Simulation summary

Ba1 O4 Sr1 (space group #65), under biaxial strain of +1% in the (100) plane by r2SCAN+D4 → lowest Γ-point phonon frequency excluding acoustic modes (imaginary reported as negative) -86.20 1/cm, direction-averaged optical dielectric constant 3.223, n∞ (orientational average) 1.795
Al4 As1 P2 Sb1 (space group #38), under biaxial strain of -0.75% in the (001) plane by rSCAN → V/N 22.9 Å3/atom
I2 Rb1 Tl1 (space group #160) by PET-MAD-S 1.6 (machine-learned potential) (remark: without LO-TO splitting) → highest optical phonon frequency at Γ 80 1/cm
Bi1 S1 Sb3 Te5 (space group #160) by r2SCAN+rVV10 → cell parameter a 4.250 Å, lattice parameter c 60.63 Å, D_calc 6.535 g/cm³, average nearest-neighbour interatomic distance 2.985 Å
Ir2TiGa (space group Fm-3m) by DFT (LDA) → V/N 14.0 Å3/atom
Al1 F6 Na1 Sr1 (space group #149) by DFT-PBEsol → K0 61 GPa
RbPbIrH6 (space group P3m1), on the lattice of CsPbIrH6 by DFT (LDA) → calculated band gap Eg 1.82 eV
NiMn (space group Pmmn) by MVS → density of electronic states g(E) within roughly 0.4 eV on either side of the Fermi level 1.435 states/eV per atom
Ba2N2I (space group C2/c) by PBEsol+D3(BJ) → density of electronic states g(E) within roughly 0.2 eV on either side of the Fermi level 0.471 states/eV per atom
Ag6 Se6 Te1 (space group #166) by TASK → density of electronic states g(E) within roughly 0.4 eV on either side of the Fermi level 0.399 states/eV per atom
tin(IV) oxide (space group #61) by DFT-PBEsol (remark: doubtful) → direction-averaged optical dielectric constant 4.588, n∞ (orientational average) 2.142; vs observed: SnO2 (P42/mnm): electronic permittivity 4.1 (approximate value), refractive index 2 (at 589 nm)
Br1 Cl1 H2 Na4 (space group #10), under an applied pressure of 6 GPa by PET-OMAD-S (machine-learned potential) (remark: without LO-TO splitting) → highest optical phonon frequency at Γ 802 1/cm
Pd5InAs (space group P4/mmm) by HISS → calculated band gap Eg 0.00 eV
Hg7 S2 Se2 Te3 (space group #160) by DFT-r2SCAN (remark: without LO-TO splitting) → highest optical phonon frequency at Γ 244 1/cm
Cu2 La1 Ni1 (space group #166), using the SrNiCu2 cell parameters by HSE12s+SOC → density of electronic states g(E) within roughly 0.2 eV on either side of the Fermi level 0.702 states/eV per atom, average Fermi velocity 2.898 10⁵ m/s
Ni2 Sc1 Zr1 (space group #123), using the ScZrRu2 cell parameters by r2SCAN+rVV10 → density of electronic states g(E) within roughly 0.2 eV on either side of the Fermi level 0.859 states/eV per atom, average Fermi velocity 4.176 10⁵ m/s